Simulation summary

Ti3B3N (Cmcm)
functional: r2SCAN meta-GGA
unscreened Drude plasma energy: 2.99 eV
lowest of the three principal unscreened plasma energies: 2.35 eV
solar absorptance α_s (opaque): 44 %
daylight transmission at 10 nm thickness: 22 %
average interband contribution to Im(ε) in the 800–2500 nm range: 39

Ba8EuB6N12 (Pm-3m)
functional: r2SCAN meta-GGA
formation enthalpy: -1.2 eV per atom

CsLiZrS3 (Cmcm)
functional: r2SCAN meta-GGA
electron occupation of the 5p subshell per cesium atom: 6.0
occupied Cs 5p band centre relative to the VBM: -7.62 eV
electron occupation of the 4d subshell per zirconium atom: 2.6
electron occupation of the 3p subshell per sulfur atom: 4.9
occupied S 3p band centre relative to the VBM: -1.75 eV

Ba3Sb2 (P-3m1)
functional: r2SCAN+rVV10 shifted to the HSE06 gap
static refractive index n(0): 2.96
high-frequency relative permittivity: 8.75
refractive index at a wavelength of 589 nm: 3.25
Δn (long-wavelength limit): 0.111
optical anisotropy Δn (589 nm): 0.102
threshold energy for direct absorption of 1 per micrometer: 1.14 eV

Fe2CrCl8 (Cm)
functional: r2SCAN+U+rVV10
net magnetization: 0.5 μB per atom

La2PdTe (Cmcm)
functional: r2SCAN+rVV10
lightness in the CIE L*a*b* color space: 65
a* value: -1
CIELAB b*: 3
CIELAB chroma C*: 4

α-MnMoO4 (C2/m)
functional: r2SCAN+U
hole effective mass at 25 degrees from the direction perpendicular to the ab plane: 2.8 m_e
hole effective mass along the b axis: 3.5 m_e

C18H20O2 (P-1)
functional: r2SCAN+rVV10
electron occupation of the 2p subshell per carbon atom: 2.9
occupied C 2p band centre relative to the VBM: -4.78 eV
electron occupation of the 1s subshell per hydrogen atom: 0.7
occupied H 1s band centre relative to the VBM: -5.59 eV
electron occupation of the 2p subshell per oxygen atom: 4.7
occupied O 2p band centre relative to the VBM: -5.30 eV

GaSnI2Cl (Cmcm)
functional: r2SCAN+rVV10
E above hull: 95 meV/atom
cohesive energy E_c: 2.74 eV per atom
volumetric mass density: 4.67 g/cm³
formation energy E_f calculated with spin–orbit coupling (SOC): -0.587 eV per atom

C6H5Cl2NO (P2_1/c)
functional: HSE06 hybrid DFT
theoretical VBM–CBM gap: 3.1 eV

Pb5AuCl12 (C2/m)
functional: r2SCAN+rVV10
magnitude of the spin contribution to the gold magnetic moment in the presence of SOC: 0.44 μ_B

Ba2CaMg (P4/mmm)
functional: r2SCAN meta-GGA
compression modulus: 14 GPa

CsCl-type TmIn
functional: r2SCAN meta-GGA
unscreened Drude plasma energy: 4.60 eV
lowest plasmon energy: 12.90 eV
interband transition threshold: 0.36 eV
plasmonic FOM (−Re ε/Im ε) at 633 nm: 0.16
solar absorptance α_s (opaque): 38 %
daylight transmission at 10 nm thickness: 17 %

ZnGaVO4 (C2/m)
functional: r2SCAN+U
⟨q_Bader⟩(Zn): 1.34 e
⟨q_Bader⟩(Ga): 1.98 e
⟨q_Bader⟩(V): 1.94 e
⟨q_Bader⟩(O): -1.31 e

Sc2ZrZnN (P4/mmm)
functional: r2SCAN meta-GGA
closest Sc–N contact distance: 2.18 Å
closest Zr–N contact distance: 2.23 Å
closest Zr–Zn contact distance: 3.09 Å

FeZr6Cl15 (Im-3m)
functional: r2SCAN+rVV10
normalized volume derivative of the magnetic moment, (V/M)(dM/dV): 0.67
bulk modulus: 37.8 GPa

Cd2Mn(PO4)2 (P-1)
functional: r2SCAN+U
μ_0M: 0.35 T

Y5FeAu2 (Pbam)
functional: r2SCAN meta-GGA
electron occupation of the 4d subshell per yttrium atom: 2.1
occupied Y 4d band centre relative to E_F: -1.62 eV
electron occupation of the 3d subshell per iron atom: 7.0
occupied Fe 3d band centre relative to E_F: -1.48 eV
electron occupation of the 5d subshell per gold atom: 9.6
occupied Au 5d band centre relative to E_F: -5.08 eV

La4NiSn2 (P2_1/m)
functional: r2SCAN meta-GGA
V_zz at the Ni nucleus: 15.4 ×10²¹ V/m²
asymmetry parameter of the electric field gradient at Ni: 0.12
magnitude of the Ni quadrupole coupling constant: 60.2 MHz
highest-frequency Ni NQR line: 30.2 MHz

Cu2Ge (Pnma)
functional: r2SCAN meta-GGA
450 nm reflectance: 62 %
550 nm reflectance: 71 %
633 nm reflectance: 77 %
650 nm reflectance: 78 %

Dy5Ge3C (P63/mcm)
functional: r2SCAN meta-GGA
450 nm reflectance: 42 %
550 nm reflectance: 44 %
633 nm reflectance: 41 %
650 nm reflectance: 40 %

FrHgF5 (Imma)
functional: r2SCAN meta-GGA
atomic volume: 21 Å3/atom

C18H13N3 (P-1)
functional: r2SCAN+rVV10
effective mass of electrons at an angle of 13° to the crystallographic b axis: 4.2 m_e
electron mass 4° off the [10−1] direction: 8.8 m_e
electron mass 23° off the [101] direction: 40 m_e

NaBa2Ni3O6 (C2/m)
functional: r2SCAN+U
effective density of states in the valence band at 300 K: 6.9e+20 per cm³
ΔE to next VB (same spin): 0.01 eV
ΔE to VB top of opposite spin: 0.17 eV